Computed values

Within EAM (force field), Ni3Co in P63/mmc (-1.2% biaxial strain in the (0001) plane) is found to have a strain energy E_s of 3.978 meV atom⁻¹ and a half-trace of the in-plane stress tensor (compression negative) of -4.955 GPa. Mg1 Se2 Te3 Zn4 in #160 (+2% strain applied along the [11-20] axis) was studied in MACE-MPA-0 (machine-learned potential), where its strain energy E_s equals 1.785 meV atom⁻¹ and its uniaxial stress σ (positive in tension) equals 1.003 GPa. NiAs-type MoN in #194 (+3.6% [11-20]/[1-100] shear strain) was studied in PET-MAD-S 1.6 (machine-learned potential), where its strain energy E_s equals 4.698 meV atom⁻¹ and its σ_shear equals 4.294 GPa. Zr2TiCo2Si3 in Cmc21 (+2% biaxial strain in the (001) plane) was studied in PET-MAD-S 1.6 (machine-learned potential), where its strain energy E_s equals 10.76 meV atom⁻¹ and its half-trace of the in-plane stress tensor (compression negative) equals 5.655 GPa. Sb3 Sn1 in #166 (+1% strain applied along the [11-20] axis) was studied in SevenNet-l3i5 (machine-learned potential), where its strain energy E_s equals 0.361 meV atom⁻¹ and its uniaxial stress σ (positive in tension) equals 0.366 GPa. Mg1 Se6 Sn5 in #12 (+1.8% [100]/[010] shear strain) was studied in MACE-MPA-0 (machine-learned potential), where its strain energy E_s equals 0.513 meV atom⁻¹ and its σ_shear equals 0.341 GPa. Co1 Fe5 Ni2 in #139 ((001) in-plane biaxial strain of +2%, no out-of-plane cell relaxation) was studied in MEAM (force field), where its strain energy E_s equals 10.96 meV atom⁻¹ and its half-trace of the in-plane stress tensor (compression negative) equals 7.185 GPa. Within PET-MAD-S 1.6 (machine-learned potential), As2 Ba1 Zr1 in #194 ((10-10) in-plane biaxial strain of +1%, no out-of-plane cell relaxation) is found to have a strain energy E_s of 2.748 meV atom⁻¹ and a half-trace of the in-plane stress tensor (compression negative) of 1.583 GPa.